DFT results

1. Mg on In's site near the interface of amorphous HfO2 on amorphous In2O3, 3.0 Å into the amorphous In2O3 from interface 1: HISS (remark: one site in one model; a metastable level in HSE06; the same calculation in HSE06 missed its lab check) thermodynamic charge-state transition energy (0/-1) measured from the valence band top of amorphous In2O3 1.11 eV